First-principles data

[r²SCAN+rVV10] Be2 Mn1 Sb1 (space group P3m1, No. 156): magnetic moment per atom = 0.00 μB/atom
[DFT-PBEsol] C4 Ta1 Tc4 Zr3 (space group Pma2, No. 28): magnetic moment per atom = 0.00 μB/atom
[r²SCANh] B2 Be19 C9 (space group R3m, No. 160): magnetic moment per atom = 0.00 μB/atom
[DFT-r2SCAN] Fe3 Ni1 (space group P4/mmm, No. 123): magnetic moment per atom = 2.32 μB/atom
[DFT-r2SCAN] Al5 Au2 Mg3 (space group I4/mmm, No. 139): magnetic moment per atom = 0.00 μB/atom
[HSE06+D3] Au1 Mn1 Nb1 S4 (space group I222, No. 23): magnetic moment per atom = 0.00 μB/atom
[DFT-r2SCAN] MgMnSn (space group F-43m): magnetic moment per atom = 0.00 μB/atom
[r²SCAN+rVV10] Al1 I1 Na2 O6 (space group R3, No. 146): magnetic moment per atom = 0.00 μB/atom
[r²SCAN+rVV10] Bi2 Ge1 Mg1 (space group P4/nmm, No. 129): magnetic moment per atom = 0.00 μB/atom
[DFT-r2SCAN] ZrAg3Si (space group C2/m): magnetic moment per atom = 0.00 μB/atom
[DFT-r2SCAN] Co6 Pt1 Rh1 (space group P-6m2, No. 187): magnetic moment per atom = 1.56 μB/atom
[DFT-r2SCAN] Cu6ZnO8 (space group Fm-3m) (remark: the magnetic order is undecided): magnetic moment per atom = 0.13 μB/atom